First-principles data

## MgCdTeS in #8
r2SCAN+D3(BJ) results
remark: doubtful: it includes the strain energy of another functional's geometry
excess enthalpy over a mechanical mixture of Cm MgCdS2 and Cm MgCdTe2: 10.12 meV atom⁻¹